HSE06 run on Ca3Ni2Sn4 (C2/m), (010) surface, 6.8 Å film finished: density of states within about 0.2 eV of the Fermi level = 0.355 states/eV per atom
HSE06 run on HfTi3C2 (P-3m1), neutral C vacancy (next to 2 Hf and 4 Ti), 36-atom cell, from the pure elements (remark: doubtful: it includes the strain energy of another functional's geometry) finished: formation energy = 2.81 eV
LAK run on tetragonal B2Hf3Ir5 (P4/mbm, no. 127) finished: density of states within about 0.4 eV of the Fermi level = 0.242 states/eV per atom
HSE06 run on rutile O2Sn(101) surface, 5.3 Å thick film finished: ionization potential = 8.41 eV [experimental value: O2Sn (P42/mnm): ionisation energy 7.9 eV]
PBEsol run on cubic BaBiHgRb(110) surface (F-43m, no. 216), 11.9 Å thick film finished: ionization potential = 2.76 eV
HSE06 run on triclinic ordered In0.5Al0.5Se (P-1, no. 2) finished: calculated band gap = 0.92 eV
r2SCAN run on triclinic Bi2HgSn2(001) surface (P-1, no. 2), 23.0 Å thick film (remark: doubtful) finished: density of states within about 0.2 eV of the Fermi level = 0.491 states/eV per atom
BEEF-vdW run on tetragonal GaInSrZn2(100) surface (I4mm, no. 107), 8.8 Å thick film finished: density of states within about 0.2 eV of the Fermi level = 0.474 states/eV per atom
PET-OMAD-S (machine-learned potential) run on CaScAsO (Pmma), neutral As-on-Sc antisite, 32-atom cell, from the pure elements (remark: doubtful: the cell isn't fully relaxed) finished: formation energy = 4.74 eV
LDA run on HgZn2Se3 (Cc), S substituting for Se (site 2 of 3), 1 in 18 (remark: doubtful: it includes the strain energy of another functional's geometry) finished: substitution energy = -0.35 eV
PBEsol run on chalcopyrite BCuSe2 (I-42d, no. 122), Ga-on-Cu substitution, substituted fraction x = 1/8 (remark: doubtful) finished: net spin moment of the cell = 0.222 μB, largest spin moment on one atom = 0.050 μB
LDA run on YNiGe2 (Cmcm), (100) surface, 8.1 Å film finished: work function = 4.13 eV
HSE06 run on orthorhombic N3Nb4 (Fmmm, no. 69) finished: density of states within about 0.4 eV of the Fermi level = 0.305 states/eV per atom
HSE06 run on monoclinic AsPRu (P2/m, no. 10), Sn-on-As substitution, substituted fraction x = 1/8 (remark: doubtful: it includes the strain energy of another functional's geometry) finished: substitution energy = 2.16 eV
RS-DDH run on tetragonal ordered Sc0.625Al0.375N (P4mm, no. 99), neutral vacancy on the N sublattice (site 5 of 6), 32-atom host supercell finished: calculated gap between filled and empty levels = 0.000 eV
HSE06+D3(BJ) run on rhombohedral Br6Ga2Pb (R3, no. 146) finished: calculated widest gap near the Fermi level = 3.382 eV, calculated gap between filled and empty levels = 3.382 eV
r2SCAN run on orthorhombic Ca2GaIr2 (Immm, no. 71) finished: formation energy = -0.65 eV/atom
PBEsol run on orthorhombic B4Ir4RhY2 (Fmmm, no. 69), neutral vacancy on the Ir sublattice (site 2 of 2), 33-atom host supercell, chemical potentials taken from the elemental phases finished: formation energy = 2.97 eV
HSE06 run on cubic Al8Cu3Ru (Pm-3m, no. 221), Si-on-Al substitution, substituted fraction x = 1/32 finished: substitution energy = 0.16 eV
r2SCAN run on Pt3Cu2 (P-3m1), Li substituting for Cu, 1 in 14 finished: density of states within about 0.4 eV of the Fermi level = 0.754 states/eV per atom
PBEsol run on monoclinic Nb3Ti7(110) surface (C2/m, no. 12), 13.0 Å thick film finished: work function = 3.87 eV
PBEsol+DMFT run on rhombohedral CoNi4(10-11) surface (R-3m, no. 166), 4.2 Å thick film finished: calculated band gap = 0.00 eV
LDA run on tetragonal BIr2Zn2(100) surface (P4/mbm, no. 127), 5.7 Å thick film finished: work function = 4.41 eV
HSE06 run on nine-layer rhombohedral BaO3Ru, As-on-Ru substitution (site 2 of 2), substituted fraction x = 1/6 finished: density of states within about 0.4 eV of the Fermi level = 0.301 states/eV per atom
PBEsol run on ZrZn2Sb (I-4m2) finished: formation energy = -0.36 eV/atom
PBEsol run on Ga2SSe2 (Cm) finished: electron effective mass = 0.14 m_e
r2SCAN+rVV10+SOC run on Zr2SSeTe2 (Pm) finished: density of states within about 0.2 eV of the Fermi level = 0.150 states/eV per atom
HISS run on orthorhombic B3CoW3 (Cmcm, no. 63), neutral B self-interstitial, 42-atom host supercell finished: density of states within about 0.4 eV of the Fermi level = 0.248 states/eV per atom
PBEsol run on LaPt2Zn2 (I4/mmm), (100) surface, 6.0 Å film finished: calculated band gap = 0.00 eV
rVV10 run on orthorhombic Se2Ta (Cmce, no. 64), two-dimensional structure, number of layers: 1 finished: density of states within about 0.2 eV of the Fermi level = 0.858 states/eV per atom
r2SCAN run on orthorhombic MoSiV2 (Ama2, no. 40) finished: density of states within about 0.4 eV of the Fermi level = 0.774 states/eV per atom
r2SCAN run on tetragonal SnV3 (P4/mmm, no. 123) finished: lattice constant a = 4.137 Å, lattice constant c = 3.520 Å